Calculated properties

## tetragonal Sn2HgMgP4 [I-4, No. 82]
r²SCAN + spin-orbit coupling results
remark: The undoped crystal's own electrons and holes change the coefficient by 10 μV/K or more up to 10¹⁸ per cm³ at 900 K, and the second set's often at heavier doping and lower temperature too. Those values hang on the gap, and on giving electrons and holes the same relaxation time. r2SCAN usually makes a gap too narrow. HSE06 gives these bands a gap of 1.33 eV
undoped Seebeck coefficient with scattering by density of states (600 K): -800 μV/K
undoped Seebeck coefficient with scattering by density of states (900 K): -518 μV/K

## monoclinic FeSb2Se4 [C2/m, No. 12]
r²SCAN+rVV10 results
mean on site force constant (Fe): 70 N/m
mean on site force constant (Sb): 96 N/m
mean on site force constant (Se): 87 N/m